P-31m CaSb2O6(10-12) on Cmcm Ta3N5(110) by r2SCAN+rVV10 with HSE06 band edges → valence band lineup (CaSb₂O₆ measured from Ta₃N₅) -2.30 eV, conduction band lineup (CaSb₂O₆ measured from Ta₃N₅) 0.267 eV
hexagonal MgTe(10-10)/trigonal SrMg₂As₂(0001) junction by r2SCAN+rVV10 with HSE06 band edges → valence band lineup (MgTe measured from SrMg₂As₂) -0.920 eV, conduction band lineup (MgTe measured from SrMg₂As₂) 0.335 eV
orthorhombic YF₃(101)/monoclinic Zn₃Mo₂O₉(001) junction by r2SCAN+rVV10 with HSE06 band edges → valence band lineup (YF₃ measured from Zn₃Mo₂O₉) -2.92 eV, conduction band lineup (YF₃ measured from Zn₃Mo₂O₉) 2.99 eV
I4/m CsAgO(110) on C2/c BiO2(100) by r2SCAN+rVV10 with HSE06 band edges → valence band lineup (CsAgO measured from BiO₂) 1.29 eV, conduction band lineup (CsAgO measured from BiO₂) 1.72 eV
scheelite-type HfGeO₄(001)/trigonal La₂O₂S(0001) junction by r2SCAN+rVV10 with HSE06 band edges → valence band lineup (HfGeO₄ measured from La₂O₂S) -2.33 eV, conduction band lineup (HfGeO₄ measured from La₂O₂S) -0.173 eV
rock-salt KH(100)/tetragonal Pb₂ZrTiO₆(110) [perovskite (100)] junction by r2SCAN+rVV10 with HSE06 band edges → valence band lineup (KH measured from Pb₂ZrTiO₆) -0.0839 eV
Fd-3m Si(100) on P42/nmc ZrO2(100) by r2SCAN+rVV10 with HSE06 band edges → valence band lineup (Si measured from ZrO₂) 4.31 eV, conduction band lineup (Si measured from ZrO₂) -0.270 eV; vs measured: the interface of Si with ZrO2: valence band offset 3.15 eV (in size, (001) face, face is that of the Si substrate), conduction band offset 1.98 eV (in size, (001) face, face is that of the Si substrate)
SiO₂(101) (P4₁2₁2)/hexagonal GaN(11-20) junction, coincidence cell 2 by r2SCAN+rVV10 with HSE06 band edges → valence band lineup (SiO₂ measured from GaN) -1.96 eV, conduction band lineup (SiO₂ measured from GaN) 2.40 eV; vs measured: the interface of GaN with SiO2: valence band offset 2 eV (GaN's edge is the higher, plasma oxidation of Si, XPS); the interface of GaN with SiO2 (amorphous): conduction band offset 3.6 eV (in size, film)
cubic CdTe(110)/orthorhombic Ca₂SnO₄(101) junction by r2SCAN+rVV10 with HSE06 band edges → valence band lineup (CdTe measured from Ca₂SnO₄) 1.88 eV, conduction band lineup (CdTe measured from Ca₂SnO₄) -1.30 eV
rock-salt LiF(100)/hexagonal AgCoO₂(0001) junction by r2SCAN+rVV10 with HSE06 band edges → valence band lineup (LiF measured from AgCoO₂) -5.03 eV, conduction band lineup (LiF measured from AgCoO₂) 4.03 eV
hexagonal GaN(11-20)/cubic Rb₂Se(110) junction by r2SCAN+rVV10 with HSE06 band edges → valence band lineup (GaN measured from Rb₂Se) -0.984 eV, conduction band lineup (GaN measured from Rb₂Se) -0.415 eV
rock-salt LiF(100)/tetragonal Cu₂WS₄(001) junction by r2SCAN+rVV10 with HSE06 band edges → valence band lineup (LiF measured from Cu₂WS₄) -3.05 eV, conduction band lineup (LiF measured from Cu₂WS₄) 6.49 eV
I4/mcm RbN3(112) on F-43m InP(100) by r2SCAN+rVV10 with HSE06 band edges → valence band lineup (RbN₃ measured from InP) -2.27 eV, conduction band lineup (RbN₃ measured from InP) 1.91 eV
rock-salt NaI(100)/cubic KBr(100) junction, coincidence cell 2 by r2SCAN+rVV10 with HSE06 band edges → valence band lineup (NaI measured from KBr) 0.854 eV, conduction band lineup (NaI measured from KBr) -0.194 eV
trigonal MgCl₂(0001)/rhombohedral AlF₃(0001) junction by r2SCAN+rVV10 with HSE06 band edges → valence band lineup (MgCl₂ measured from AlF₃) 5.51 eV, conduction band lineup (MgCl₂ measured from AlF₃) 1.76 eV
rhombohedral CaCO₃(10-14)/β-FeSi₂(010) junction by r2SCAN+rVV10 with HSE06 band edges → valence band lineup (CaCO₃ measured from FeSi₂) -3.16 eV, conduction band lineup (CaCO₃ measured from FeSi₂) 2.35 eV
tetragonal TlInTe₂(100)/tetragonal KInTe₂(100) junction by r2SCAN+rVV10 with HSE06 band edges → valence band lineup (TlInTe₂ measured from KInTe₂) 0.594 eV, conduction band lineup (TlInTe₂ measured from KInTe₂) -0.103 eV
monoclinic Zn₃Mo₂O₉(101)/monoclinic ScTaO₄(11-1) junction by r2SCAN+rVV10 with HSE06 band edges → valence band lineup (Zn₃Mo₂O₉ measured from ScTaO₄) 0.732 eV, conduction band lineup (Zn₃Mo₂O₉ measured from ScTaO₄) -0.656 eV
Fm-3m CaTe(100) on Fm-3m PbTe(100) by r2SCAN+rVV10 with HSE06 band edges → valence band lineup (CaTe measured from PbTe) -0.315 eV, conduction band lineup (CaTe measured from PbTe) 1.32 eV
cubic AgBr(100)/tetragonal LaOBr(001) junction by r2SCAN+rVV10 with HSE06 band edges → valence band lineup (AgBr measured from LaOBr) 2.03 eV, conduction band lineup (AgBr measured from LaOBr) -1.05 eV
cubic GaSb(110)/orthorhombic GeSe(001) junction by r2SCAN+rVV10 with HSE06 band edges → valence band lineup (GaSb measured from GeSe) 0.161 eV, conduction band lineup (GaSb measured from GeSe) -0.556 eV
P63mc ZnO(0001)A on Fm-3m CeO2(111) by r2SCAN+rVV10 with HSE06 band edges → valence band lineup (ZnO measured from CeO₂) 0.457 eV, conduction band lineup (ZnO measured from CeO₂) -0.499 eV
rock-salt NaI(110)/SnSe(100) (Pnma) junction by r2SCAN+rVV10 with HSE06 band edges → valence band lineup (NaI measured from SnSe) -1.29 eV, conduction band lineup (NaI measured from SnSe) 2.20 eV
Fm-3m RbF(100) on R-3m RbYS2(11-20), fit 2 by r2SCAN+rVV10 with HSE06 band edges → valence band lineup (RbF measured from RbYS₂) -3.88 eV, conduction band lineup (RbF measured from RbYS₂) 0.642 eV
triclinic CaGe₂O₅(10-1)/ferroelectric orthorhombic ZrO₂(100) junction by r2SCAN+rVV10 with HSE06 band edges → valence band lineup (CaGe₂O₅ measured from ZrO₂) -0.392 eV, conduction band lineup (CaGe₂O₅ measured from ZrO₂) -1.22 eV
rock-salt LiF(100)/tetragonal Pb₂ZrTiO₆(110) [perovskite (100)] junction by r2SCAN+rVV10 with HSE06 band edges → valence band lineup (LiF measured from Pb₂ZrTiO₆) -3.67 eV
P-4m2 AlInP2(112) [zincblende (110)] on P-4m2 Si3Ge(112) [diamond structure (110)] by r2SCAN+rVV10 with HSE06 band edges → valence band lineup (AlInP₂ measured from Si₃Ge) -0.790 eV, conduction band lineup (AlInP₂ measured from Si₃Ge) 0.572 eV
cubic K₂O(111)/orthorhombic Rb₂S₃(110) junction by r2SCAN+rVV10 with HSE06 band edges → valence band lineup (K₂O measured from Rb₂S₃) 1.03 eV, conduction band lineup (K₂O measured from Rb₂S₃) 1.85 eV
trigonal MgI₂(0001)/α-GaGeTe(0001) junction, coincidence cell 2 by r2SCAN+rVV10 with HSE06 band edges → valence band lineup (MgI₂ measured from GaGeTe) -2.03 eV, conduction band lineup (MgI₂ measured from GaGeTe) 1.30 eV
cubic AlAs(100)/c-BN(100) junction, coincidence cell 2 by r2SCAN+rVV10 with HSE06 band edges → valence band lineup (AlAs measured from BN) 2.17 eV, conduction band lineup (AlAs measured from BN) -1.64 eV
cubic TbNiSb(100)/cubic BaSnO₃(100) junction by r2SCAN+rVV10 with HSE06 band edges (remark: 4f levels left out) → valence band lineup (TbNiSb measured from BaSnO₃) 3.39 eV, conduction band lineup (TbNiSb measured from BaSnO₃) 1.25 eV
cubic NaBr(100)/tetragonal AlGaAs₂(100) [zincblende (110)] junction by r2SCAN+rVV10 with HSE06 band edges → valence band lineup (NaBr measured from AlGaAs₂) -2.35 eV, conduction band lineup (NaBr measured from AlGaAs₂) 1.24 eV